DFT results

r2SCAN on HSE06 geometries predicts that an arsenic vacancy paired with nitrogen substituting for arsenic (V(As)–N(As)) in cubic gallium(III) arsenide (charge 0, spin 1/2, about C1 symmetry, nucleus: As with 4 Ga at 2.43 to 2.56 Å, 2.56 Å from the atom with the most spin) (remark: this charge is never the stable one) has a CQ(⁷⁵As) of 24.8 MHz and an integrated spin magnetization in the atom's Voronoi volume of 0.069 electrons.
HSE06 predicts that As on Si's site next to interstitial F in α-quartz SiO2 (P3221) (charge -1, spin 1/2, about C1 symmetry, nucleus: As with 4 O at 1.77 to 1.86 Å and 1 F at 1.84 Å, part of the defect and with the most spin) (remark: this charge is never the stable one) has a CQ(⁷⁵As) of -74.4 MHz, an EFG asymmetry parameter η of 0.70, an integrated spin magnetization in the atom's Voronoi volume of 0.429 electrons, an atomic s spin population ρs (PAW sphere) of 0.196 electrons, a p-projected spin magnetization within the atom's PAW sphere of 0.094 electrons and a d contribution to the site's PAW-sphere spin magnetisation of 0.019 electrons.